Formula & Space group & Theory & Result \\
\hline
LaPuCl6 & P-6 & r2SCAN+rVV10 shifted to the HSE06 gap & refractive index at 589 nm (across c) 1.86; refractive index at 589 nm (along c) 1.91 \\
Fe₂ScO₅B & Pbam, no. 55 & r2SCAN+U shifted to the HSE06 gap & refractive index at 589 nm (along a) 2.03; refractive index at 589 nm (along b) 1.99; refractive index at 589 nm (along c) 1.97 \\